Simulation summary

| crystal | space group | functional | energy of formation [eV per atom] |
|---|---|---|---|
| Rb2LiFeMo3O12 | Pnma | r2SCAN+U | -2.1 |
| TlAg$_{2}$AuBr$_{6}$ | P1 | r2SCAN+rVV10 | -0.4 |
| Au4Ga2Sn | R-3m | r2SCAN | -0.1 |
| TlInHfBr$_{6}$ | P$\bar{3}$1c | r2SCAN+rVV10 | -1.2 |
| LaCeI$_{4}$ | P2/m | r2SCAN+rVV10 | -1.5 |
| Ba$_{4}$AsPCl$_{2}$ | P2/m | r2SCAN+rVV10 | -2.0 |
| MnPdAs | Pnma | r2SCAN | -0.4 |
| CmCH | C2/m | r2SCAN | -0.5 |